DFT results

r2SCAN+rVV10 gives one Ne atom in amorphous Si4O5N2 (at one cell's lowest site, centred 2.79 Å from the nearest atom of the undisturbed glass, closest contact Ne to O 2.82 Å) (remark: not checked against measurements; a learned potential made the glass) a solution energy (from the free gas, negative if bound) of -0.15 eV and a zero-point correction to the solution energy of 0.01 eV. r2SCAN on PBEsol geometries gives S on an interstitial site at the 90° (edge) 1/2⟨111⟩ dislocation in W (Im-3m) (b = 1/2⟨111⟩, ξ ∥ ⟨112⟩, (110) glide plane, defect repeated periodically every 7.7 Å along the line) (remark: this method missed its lab check) a binding energy to the dislocation (positive if they attract) of 6.39 eV. r2SCAN+rVV10 with HSE06 band edges predicts that a substitutional titanium impurity at the aluminum site (TiAl) in AlSb (remark: this method missed its lab check on levels) has a zero phonon line (hole capture at charge -1) of 1.10 eV. r²SCAN gives the intrinsic-type stacking fault on the (111) plane of Cu (Fm-3m) a fault energy of 50.4 mJ/m² and a fault energy before relaxation of 50.8 mJ/m². DD-PBE0 gives N on O's site in amorphous InGaZnO4 (cooled at 3 K/ps) (at an O site originally bonded to Zn at 1.98 Å, In at 2.15 Å, In at 2.17 Å, In at 2.19 Å, Fermi level at the conduction band minimum, against ½N2 and ½O2) (remark: a learned potential made the glass; not checked against measurements, and a related check on crystals missed; a single hole may be bound too weakly; one site in one model) a formation energy (charge 0) of 5.22 eV. B3LYP-D4/C-PCM predicts that Si-Si scission by F⁻(aq) (Si model cluster: Si(SiH3)2(OH)-SiH3) (4 additional explicit water molecules, 1 M etchant, associative mechanism) (remark: this method missed its lab check) has a Gibbs energy rise at 25 °C (between the two points that set ωB97M-V's barrier) of 82.5 kJ/mol. HSE06 on r2SCAN geometries gives an O atom (bonded to 1 In, 1 Ga and 2 Zn; to 2 In, 1 Ga and 1 Zn without the defect; 2.93 Å from the defect) at an O vacancy holding one H (charge -1; as H on metal; the missing O was bonded to 1 Ga and 3 Zn; nearest metals Ga at 1.7 Å, Zn at 2.0 Å, Zn at 2.5 Å, Zn at 2.6 Å and Zn at 3.3 Å) in amorphous In-Ga-Zn oxide (In:Ga:Zn = 1:1:4) (remark: such values missed their lab check; a learned potential made the glass; it may ionize in a larger cell; metals trap two of the electrons, and in HSE06 such forms are almost never as stable as charge +1; includes a lasting rearrangement of the glass) a quadrupole coupling C_Q of ¹⁷O of -2.22 MHz. r2SCAN+rVV10 gives Hf(NEt2)4 adsorbed on bare β-Mo2N(001) (molecular adsorption, coverage 0.69 nm⁻²) (remark: the surface is metastable, as it has a lower form) a net Bader charge on the adsorbate of -0.32 e and a work function change on adsorption of -1.19 eV. HSE06 predicts that tetragonal P42/nmc ZrO2 with In and Ta substituting 6.25% and 6.25% of the cations, respectively (fully relaxed Zr28In2Ta2O64 supercell, one special quasi-random structure) (remark: not checked against measurements) has a mean optical permittivity of 4.72. ωB97M-V//ωB97X-D3(BJ) gives gaseous SiCl(NHtBu) (name: (tert-butylamido)chlorosilicon) (remark: not checked against measurements) an adiabatic electron affinity of 0.10 eV. r²SCAN gives crystalline InGaZnO4 (R3m) containing 7.7×10²⁰ cm⁻³ of substitutional F on 1.56% of the O positions (crystal with Ga and Zn in separate layers, periodic array of neutral dopants, site beside 1 Ga and 3 Zn, at the undoped r2SCAN lattice, site symmetry 3m, no spin-orbit coupling) (remark: the same calculation in HSE06 missed its lab check; another form is close in energy, and other methods may prefer it) a rise of the absorption edge (undoped host with as many electrons in rigid bands) of 1.005 eV, an optical effective mass (undoped host with as many electrons in rigid bands) of 0.391 m_e and a unscreened plasma energy (undoped host with as many electrons in rigid bands) of 1.64 eV. LAK + Boltzmann transport with a constant mean free path gives PdAl2 (Fm-3m) (DFT-r2SCAN optimised crystal structure) (remark: not checked against measurements) a transverse orbital magnetoresistance Δρ/ρ (averaged over three axes, with field times mean free path at 100 T nm) of 0.44 %, a transverse orbital magnetoresistance Δρ/ρ (averaged over three axes, with field times mean free path at 1000 T nm) of 15 %, a longitudinal orbital magnetoresistance Δρ/ρ (averaged over three axes, with field times mean free path at 100 T nm) of 0.27 % and a longitudinal orbital magnetoresistance Δρ/ρ (averaged over three axes, with field times mean free path at 1000 T nm) of 8.7 %. LAK on r2SCAN geometries predicts that an O atom (bonded to 1 In, 1 Ga and 1 Zn at 1.83 to 2.07 Å) in amorphous In-Ga-Zn oxide (In:Ga:Zn = 1:1:2) (defect-free, quenched sample 5) (remark: such values missed their lab check; a learned potential made the glass) has a quadrupole coupling C_Q of ¹⁷O of 5.31 MHz. r2SCAN+rVV10//rev-vdW-DF2 gives ScCp adsorbed on Sc/Si-terminated ScSi(010) (axes c < a < b) (remark: the same calculation in rev-vdW-DF2 missed its lab check; the program warned about an electronic state) a formation energy (against Sc(s), CH4(g) and H2(g)) of 5.07 eV. LAK on r2SCAN geometries gives a Ga atom (bonded to 5 O; 2.50 Å from the defect) at interstitial H (charge -1; as a hydroxyl; nearest metals Ga at 2.5 Å, Ga at 2.6 Å, Ga at 2.6 Å, Ga at 2.7 Å and Ga at 2.8 Å) in a-GaZnO (Ga:Zn = 5:1) (remark: such values missed their lab check; a learned potential made the glass; metals trap two of the electrons, and in HSE06 such forms are almost never as stable as charge +1) a quadrupole coupling C_Q of ⁷¹Ga of 12.8 MHz. RPBE on rescaled r2SCAN geometries predicts that H migration by the interstitial mechanism in TiSi2 (Fddd) (remark: not checked against measurements) has a migration barrier for diffusion in three dimensions (without zero-point energy) of 0.42 eV and a migration barrier for diffusion in three dimensions (with zero-point energy from r2SCAN) of 0.40 eV. optB88-vdW//rev-vdW-DF2 gives the reaction Ni(dmap)2(g) + SiH2Cl2(g) → NiSi(s) + 2 CH3N(CH3)CH2C(CH3)O(g) + H2(g) + 2 HCl(g) (dmap: 1-dimethylamino-2-propoxide) (remark: this method missed its lab check, putting depositions too far uphill) an electronic reaction energy of 1.74 eV, a reaction free energy with each gas at 1 bar (200 °C) of -1.08 eV, a reaction free energy with each gas at 1 bar (300 °C) of -1.59 eV and a reaction free energy with each gas at 1 bar (400 °C) of -2.10 eV. HSE06 predicts that O vacancy near the amorphous Al2O3/amorphous InGa3Zn2O8 interface (a-InGa3Zn2O8 side, 1.6 Å from interface 2, local coordination 1 Ga + 2 Zn) (remark: one site in one model; one charge is only metastable; includes a wider rearrangement of the stack; a lower structure may be missing; this method missed its lab check) has a transition level above valence band of amorphous InGa3Zn2O8 (+2/+1) of 4.59 eV, a transition level below conduction band of amorphous InGa3Zn2O8 (+2/+1) of -1.73 eV, a transition level above valence band of amorphous Al2O3 (+2/+1) of 4.21 eV and a transition level below conduction band of amorphous Al2O3 (+2/+1) of 1.23 eV. ωB97X-D3(BJ) gives the reactant-side complex (gas-phase oxidative addition, Pt(PF3)3 + Si2H6 → Pt(SiH3)2(PF3)3) (calculated as a singlet) an entropy at 298 K and 1 bar relative to the separated reactants of -163.1 J/(mol K), a Pt-H distance (additional bond between the two reactants) of 1.67 Å, a Pt-H Mayer bond order (additional bond between the two reactants) of 0.46 and a total Hirshfeld charge on the first reactant's atoms of 0.13 e. rev-vdW-DF2 gives Al(CH3)3F adsorbed on the Mo (110) facet (remark: this method missed its lab check; some starts fell apart, so it may be short-lived) a formation energy (against Al(s), CH4(g), HF(g) and H2(g)) of -0.97 eV. r2SCAN+rVV10 gives the reaction Si-O + HF → Si-F + H-O of one molecule with one Si-O bond in organosilicate glass (SiCOH) with two methyl groups to three Si (modelled as Si27C18O45H54) (at one 1.63 Å bond picked as typical, with the attacked Si bonded to 3 O and 1 C, and the leaving O to 2 Si at an angle of 148° to the bond, with the molecule beside it, before it reacts) (remark: the glass is a bond-switching model) a distance from the attacked Si to the leaving O of 1.67 Å, a distance from the attacked Si to the molecule's F of 2.78 Å, a distance from the molecule's F to the transferred H of 0.97 Å and a distance from the leaving O to the transferred H of 1.52 Å. r2SCAN-D4//ωB97X-D3(BJ) gives gaseous SiF2(NEtMe) (name: (ethylmethylamido)difluorosilicon) (remark: not checked against measurements) a vertical ionization energy of 8.01 eV, an adiabatic ionization energy of 7.13 eV, a vertical electron affinity of 0.69 eV, an adiabatic electron affinity of 1.56 eV and an anion vertical detachment energy of 2.42 eV. ωB97M(2)//PBE0-D3(BJ) gives the gas-phase reaction Sn(tBu)(NMe2)3 → SnH(tBu)(NMe2)2 + MeN=CH2 (remark: not checked against measurements) an activation enthalpy at 298 K (one step) of 233.5 kJ/mol. B2GP-PLYP-D3(BJ)//ωB97X-D3(BJ) predicts that the F⁻ + NiCl⁺ ion-pair channel of gas-phase NiFCl under electron impact (remark: not checked against measurements) has a thermochemical threshold energy at 0 K of 10.57 eV. r²SCAN gives an isolated 0.76 nm thick (100) slab of Rh (Fm-3m) (4 monolayers) (remark: magnetic here, unlike the bulk, perhaps spuriously) a relaxed interlayer spacing (layers 1 and 2 from the top) of 1.836 Å, a relaxed interlayer spacing (layers 2 and 3 from the top) of 1.919 Å and a relaxed interlayer spacing (layers 3 and 4 from the top) of 1.836 Å. HSE06 ΔSCF on r2SCAN+rVV10 geometries gives a Cl atom (in Cl4HOSi2; bonded to Si; one of 4 alike) of the adsorbed product of the step O-Si(SiCl3)Cl2* + H2O → O-Si(SiCl3)Cl(OH)* + HCl (earlier: Si2Cl6 binds at O-H and loses Cl as HCl; SiCl3 = trichlorosilyl) on hydroxylated α-cristobalite SiO2(101) (single silanols, 4.9 OH/nm²) (at a coverage of 0.61/nm²) (remark: its lab check passed, but had no case like this; the product may have lower forms) a core-level Cl 2p3/2 binding energy (from the vacuum level of the adsorbate-free surface, calibrated to one measured line) of 206.10 eV. r2SCAN molecular dynamics predicts that the Mg recoil in MgO (Fm-3m) (single 97.2 eV recoil along [-0.1 0.11 -1] in a 184-atom cell at 0 K, 6-fold O coordination, launched 8° from the vector to a bonded neighbour, initial line of flight passing 0.3 Å from the O atom 2.1 Å ahead) has a potential energy over the perfect crystal's (at 34.62 fs) of 55.40 eV, a potential energy over the perfect crystal's (at 51.58 fs) of 61.81 eV, a potential energy over the perfect crystal's (at 77.66 fs) of 53.81 eV, a potential energy over the perfect crystal's (at 114.4 fs) of 50.07 eV, a potential energy over the perfect crystal's (at 170.72 fs) of 46.45 eV and a potential energy over the perfect crystal's (at 258.21 fs) of 39.12 eV. ωB97M-V//ωB97X-D3(BJ) gives gaseous Ru(PhEt)(C4H6) (name: (butadiene)(ethylbenzene)ruthenium) (remark: not checked against measurements; the ion is at best metastable) an adiabatic electron affinity of -0.64 eV and an anion vertical detachment energy of 0.22 eV. B2GP-PLYP-D3(BJ)//ωB97X-D3(BJ) gives the gas-phase dissociation Ir(Me-amd)2 → Ir(Me-amd) + Me-amd (Me-amd: N,N'-dimethylacetamidinato) (remark: not checked against measurements) a bond dissociation energy at 0 K of 5.15 eV. r2SCAN+rVV10 predicts that the etch step (*Si)3SiH + Cl2(g) → (*Si)2SiHCl + *SiCl (Cl2 breaking the Si-Si back bond) on mono-H-terminated Si(111), one H per top-layer Si (1.15 nm² slab cell) (remark: a ligand bridges two atoms, which the equation doesn't show; other bonds change too) has a zero-point correction to the reaction energy (from the separated reactants to the product) of 0.04 eV. B2GP-PLYP-D3(BJ)//ωB97X-D3(BJ) gives the gas-phase ion-pair formation e⁻ + (SiMe2O)3 → C6H17O3Si3⁺ (SMILES [CH2][Si]1(C)O[Si](C)(C)O[Si](C)(C)O1) (rearranged) + H⁻ + e⁻ (parent molecule: hexamethylcyclotrisiloxane) (remark: not checked against measurements) a thermochemical threshold energy at 0 K of 9.83 eV. r2SCAN+rVV10 gives one Hf atom on a free-standing 1H-MoS2 sheet missing one complete MoS_6 trigonal prism (activated state for permeation through the membrane) a distance from the sheet's mid-plane of 0.00 Å, a Bader charge of Hf of 1.25 e, a shortest Hf-Mo distance of 2.91 Å and a deformation energy of the sheet of 0.26 eV.